Computed values

RbAuS, (100)-oriented film, about 10 Å thick, with Tl for the outermost Au / HSE06 hybrid DFT / E_vac − E_VBM 5.04 eV
Al2TeS, free-standing 2D crystal / r2SCAN meta-GGA (remark: doubtful) / E_vac − E_VBM 5.22 eV
YInAl2N4 (R3m, rhombohedral), (11-20) surface, 4.7 Å film / DFT (PBE) / E_vac − E_VBM 4.13 eV
silver(I) nitrite (AgNO2) (Imm2, orthorhombic), free-standing 2D crystal, 2 layers / DFT-LDA / E_vac − E_VBM 6.61 eV
wurtzite aluminium phosphide, (10-10) surface, 13.3 Å film / PBE+D3(BJ) / E_vac − E_VBM 5.54 eV
trigonal LN, (11-20) surface, 7.8 Å film / HSE06@PBE / E_vac − E_VBM 8.34 eV
LiCoOSe (R3m), (11-20) surface, 9.4 Å film / DFT (PBEsol) / E_vac − E_VBM 4.62 eV
MgCd2C3N6 (C2/m), (010) surface, 15.5 Å film / HSE06@PBE / E_vac − E_VBM 5.67 eV
BaAgAs (P63/mmc, hexagonal), (11-20) surface, 6.8 Å film / r2SCAN meta-GGA / E_vac − E_VBM 3.66 eV
Sn3CGe2 (P3m1, trigonal), (11-20) surface, 4.1 Å film / DFT (PBE) / E_vac − E_VBM 4.39 eV
alpha-germanium, (110) surface, 16.1 Å film, hydrogen-capped / BLYP / E_vac − E_VBM 4.12 eV
silver aluminum disulfide (AgAlS2) (P3m1, trigonal), (11-20) surface, 15.7 Å film / r2SCAN meta-GGA / E_vac − E_VBM 6.00 eV
zinc-blende gallium(III) arsenide, (110) surface, 6.1 Å film / DFT (PBE) / E_vac − E_VBM 5.02 eV; vs observed: ionisation energy 5.5 eV (zinc blende, single crystal, (110) face, cleaved in UHV)
InGa2As3 (Imm2, orthorhombic), (010) surface, 12.5 Å film / DFT (PBEsol) / E_vac − E_VBM 4.84 eV
InAlAsSb (R3m, rhombohedral), (11-20) surface, 4.4 Å film / DFT (PBE) / E_vac − E_VBM 5.19 eV
Ga2TeSe (Cm, monoclinic), free-standing 2D crystal, 2 layers / DFT-LDA (remark: doubtful) / E_vac − E_VBM 5.51 eV